Calculated properties

According to r2SCAN, BaMg12Au6 in R-3m has a principal EFG component Vzz at the Ba site of 3.80 ×10²¹ V/m², an asymmetry parameter of the electric field gradient at Ba of 0.00, a magnitude of CQ(Ba) of 21.7 MHz and a highest Ba NQR frequency of 10.9 MHz.

At the r2SCAN+rVV10 level, RbCdInI4 in P21/m shows a principal EFG component Vzz at the Rb site of -1.99 ×10²¹ V/m², an asymmetry parameter of the electric field gradient at Rb of 0.57, a magnitude of CQ(Rb) of 6.42 MHz, a highest Rb NQR frequency of 3.38 MHz, a principal EFG component Vzz at the Cd site of 3.57 ×10²¹ V/m² and an asymmetry parameter of the electric field gradient at Cd of 0.58.

According to r2SCAN, Rh4CuAl5 in P4/mmm has a principal EFG component Vzz at the Cu site of -1.35 ×10²¹ V/m², an asymmetry parameter of the electric field gradient at Cu of 0.00, a magnitude of CQ(Cu) of 7.16 MHz and a highest Cu NQR frequency of 3.58 MHz.

At the r2SCAN level, Cs2Rb3OsO6 in C2/m shows a principal EFG component Vzz at the Cs site of 20.7 ×10²¹ V/m², an asymmetry parameter of the electric field gradient at Cs of 0.11, a magnitude of CQ(Cs) of 1.72 MHz and a highest Cs NQR frequency of 0.367 MHz.

At the r2SCAN level, Sr2Pd6AlP in R-3m shows a principal EFG component Vzz at the Sr site of -1.01 ×10²¹ V/m², an asymmetry parameter of the electric field gradient at Sr of 0.00, a magnitude of CQ(Sr) of 7.45 MHz, a highest Sr NQR frequency of 1.24 MHz, a principal EFG component Vzz at the Al site of -5.97 ×10²¹ V/m² and an asymmetry parameter of the electric field gradient at Al of 0.00.

According to r2SCAN+rVV10, ZrSnF6 in Cmme has a principal EFG component Vzz at the Zr site of -4.89 ×10²¹ V/m², an asymmetry parameter of the electric field gradient at Zr of 0.17, a magnitude of CQ(Zr) of 20.8 MHz, a highest Zr NQR frequency of 6.21 MHz, a principal EFG component Vzz at the Sn site of -6.97 ×10²¹ V/m² and an asymmetry parameter of the electric field gradient at Sn of 0.44.

At the r2SCAN level, ordered Mg0.5Zn0.5Zr in P4mm shows a principal EFG component Vzz at the Mg site of -0.55 ×10²¹ V/m², an asymmetry parameter of the electric field gradient at Mg of 0.00, a magnitude of CQ(Mg) of 2.66 MHz, a highest Mg NQR frequency of 0.798 MHz, a principal EFG component Vzz at the Zn site of -0.71 ×10²¹ V/m² and an asymmetry parameter of the electric field gradient at Zn of 0.00.

At the r2SCAN level, Y2RuF2 in I4/mmm shows a principal EFG component Vzz at the F site of 3.83 ×10²¹ V/m² and an asymmetry parameter of the electric field gradient at F of 0.00.

At the r2SCAN level, Sr2Gd2Ge2O in I4/mmm shows a principal EFG component Vzz at the O site of 2.37 ×10²¹ V/m², an asymmetry parameter of the electric field gradient at O of 0.00, a magnitude of CQ(O) of 1.47 MHz and a highest O NQR frequency of 0.440 MHz.

According to r2SCAN+rVV10, CsRb2SbBr6 in P21/c has a principal EFG component Vzz at the Cs site of 5.40 ×10²¹ V/m², an asymmetry parameter of the electric field gradient at Cs of 0.79, a magnitude of CQ(Cs) of 0.448 MHz, a highest Cs NQR frequency of 0.090 MHz, a principal EFG component Vzz at the Rb site of 2.82 ×10²¹ V/m² and an asymmetry parameter of the electric field gradient at Rb of 0.45.

At the r2SCAN level, Sc3Co7Al2 in R-3m shows a principal EFG component Vzz at the Al site of -2.59 ×10²¹ V/m², an asymmetry parameter of the electric field gradient at Al of 0.00, a magnitude of CQ(Al) of 9.18 MHz and a highest Al NQR frequency of 2.75 MHz.

At the r2SCAN level, VFeCoIr in Pmmm shows a principal EFG component Vzz at the V site of -1.35 ×10²¹ V/m², an asymmetry parameter of the electric field gradient at V of 0.58, a magnitude of CQ(V) of 1.69 MHz, a highest V NQR frequency of 0.350 MHz, a principal EFG component Vzz at the Fe site of -1.67 ×10²¹ V/m² and an asymmetry parameter of the electric field gradient at Fe of 0.44.